Simulation summary

We ran r²SCAN with independent particles and HSE06's gap, where absorption reaches 1 per μm on SrAl2Te4 (I422) (remark: by direct transitions alone, 0.91 eV above the indirect gap) and found that its photon energy at which absorption reaches 1 per μm is 3.12 eV.

When Cd3 Ga4 Mo1 O12 (Ia-3) is calculated with r²SCAN with independent particles and HSE06's gap, where absorption reaches 1 per μm (remark: by direct transitions alone, 0.08 eV above the indirect gap), the photon energy at which absorption reaches 1 per μm is 2.98 eV.

We ran r²SCAN with independent particles and r²SCAN's gap, where absorption reaches 1 per μm on As6 Ca5 Ti2 (Pbam) (gap: own, wavelength: 589, thickness: 500) and found that its photon energy at which absorption reaches 1 per μm is 1.25 eV.

We ran r²SCAN with independent particles and HSE06's gap, where absorption reaches 1 per μm on As1 K1 Mo1 O6 (P312) (remark: 0.50 eV above the gap) and found that its photon energy at which absorption reaches 1 per μm is 3.38 eV.